Simulation summary

Within DFT-r2SCAN, Cr1 Ge4 (space group P-3m1) is found to have a volumetric mass density of 5.42 g/cm3, an E_hull (compound itself excluded from the hull) of 55 meV atom⁻¹, a crystal binding energy relative to isolated atoms of 3.75 eV per atom and a D(EF) of 0.07 per eV per atom.

calcium metaborate(IV) was studied in DFT-r2SCAN, where its volumetric mass density equals 3.44 g/cm3, its E_hull (compound itself excluded from the hull) equals 28 meV atom⁻¹ and its crystal binding energy relative to isolated atoms equals 6.56 eV per atom. Measurements on it find a density of 3.426 g/cm³ (IV, high-pressure form).

In2WN4 (space group Cmcm) was studied in DFT-r2SCAN, where its formation energy equals -0.16 eV per atom.

a (01-11)-oriented La3 Rh1 Se2 surface (space group P-3m1) was studied in DFT-r2SCAN, where its surface formation energy equals 0.84 J/m².

La2 Pd2 S5 (space group Amm2) was studied in r²SCAN+rVV10, where its volumetric mass density equals 5.41 g/cm3, its E_hull (compound itself excluded from the hull) equals 50 meV atom⁻¹ and its crystal binding energy relative to isolated atoms equals 5.21 eV per atom.

Al1 Fe5 (space group Cmmm) was studied in DFT-r2SCAN, where its maximum magnetic moment on an individual atom equals 2.72 μ_B, its μ0M equals 2.03 T, its modulus of the electron spin polarization P(EF) equals 48 % and its energy gain of the FM state over the most stable alternative spin configuration equals 117 meV per magnetic atom.

Si3As2Se3 (space group Cmc21) was studied in r²SCAN+rVV10, where its calculated direct band gap equals 1.66 eV.

Cr3 Ni2 Te6 (space group P-31m) was studied in r²SCANh, where its volume per atom equals 22.9 Å³/atom.

a (401)-oriented Al2 Ga2 Si1 W2 surface (space group C2/m) was studied in DFT-r2SCAN, where its surface formation energy equals 1.80 J/m².

AgBi2Te4 (space group P-1) was studied in r²SCAN+rVV10 (remark: without spin-orbit coupling), where its calculated E_gap equals 0.08 eV.

Within DFT-r2SCAN, a (11-20)-oriented Fe9 Ga1 Lu2 surface (space group P-6m2) is found to have a surface formation energy of 1.95 J/m².

Ga1 O1 Sr1 (space group P4/nmm) was studied in DFT-r2SCAN, where its formation energy equals -1.83 eV per atom.

Lu3ScV4Ge4 (space group P4mm) was studied in DFT-r2SCAN, where its formation energy equals -0.68 eV per atom.

Within r²SCAN+U, BiCuO3 (space group Fd-3m) is found to have a formation energy of -0.62 eV per atom.

Within r²SCAN+U, MgV3O8 (space group P21/c) (remark: the magnetic order is undecided) is found to have a net magnetization of 0.08 μB/atom.

Within DFT-r2SCAN, BaGa2TiO6 (space group P1) is found to have a calculated E_gap of 4.52 eV.

Within DFT-r2SCAN, B16 Ca11 (space group P4/mmm) (NM calculation) is found to have a calculated E_gap of 0.00 eV.

Ga2 Rh1 V1 (space group P-3m1) was studied in DFT-r2SCAN, where its formation energy equals -0.45 eV per atom.

Within DFT-r2SCAN, Hf1 In1 S5 Sb1 (space group Pnma) is found to have a volumetric mass density of 5.26 g/cm3, an E_hull (compound itself excluded from the hull) of 34 meV atom⁻¹ and a crystal binding energy relative to isolated atoms of 4.24 eV per atom.

Ba2Mn2Ni8Be5SiAs4 (space group I4/mmm) was studied in DFT-r2SCAN, where its bulk modulus B0 equals 96 GPa.

Fe1 Ga1 Ge2 (space group P4_2/mnm) was studied in DFT-r2SCAN, where its volumetric mass density equals 6.77 g/cm3, its E_hull (compound itself excluded from the hull) equals 233 meV atom⁻¹, its crystal binding energy relative to isolated atoms equals 3.64 eV per atom and its D(EF) equals 0.39 per eV per atom.

a (113)-oriented Co1 Ru1 Si1 V1 surface (space group P4/nmm) was studied in DFT-r2SCAN, where its surface formation energy equals 2.57 J/m².

Within DFT-r2SCAN, Au1 Mo1 N1 (space group P2_1/m) is found to have a volume per atom of 12.8 Å³/atom.

N2 Ni2 Sr1 (space group I4_1/amd) was studied in DFT-r2SCAN, where its net magnetization equals 0.00 μB/atom.

Al1 C1 Mo1 Y1 (space group C2/c) was studied in DFT-r2SCAN, where its volumetric mass density equals 5.75 g/cm3, its E_hull (compound itself excluded from the hull) equals 10 meV atom⁻¹, its crystal binding energy relative to isolated atoms equals 5.70 eV per atom and its D(EF) equals 0.33 per eV per atom.

Within diffusion Monte Carlo on cohesion (with LDA's fixed nodes), Br1 C2 Cl1 S1 Y4 (space group P6_3mc) is found to have an E_coh (DMC) of 5.96 eV per atom.

CrVO4 (chromium orthovanadate) (space group Pmn2_1) was studied in r²SCAN+U, where its net magnetization equals 0.50 μB/atom.

Fe1 Nb2 (space group Cmmm) was studied in DFT-r2SCAN, where its net magnetization equals 0.38 μB/atom.

Within DFT-r2SCAN, the (01-12) surface of KPF6 (space group R-3) is found to have a surface formation energy of 0.19 J/m².

Fe4 Mn1 N5 (space group I-4m2) was studied in DFT-PBEsol, where its volumetric mass density equals 6.33 g/cm3, its E_hull (compound itself excluded from the hull) equals 3 meV atom⁻¹ and its D(EF) equals 0.75 per eV per atom.

Cl2 Fe1 S2 V1 (space group Cc) was studied in r²SCAN+D4, where its volumetric mass density equals 3.34 g/cm3 and its E_hull (compound itself excluded from the hull) equals 66 meV atom⁻¹.

Ag1 Cd1 Cu1 Se4 Si1 (space group I-4) was studied in derived from DFT (r²SCAN), where its band gap of the r2SCAN starting point for G0W0 equals 0.67 eV.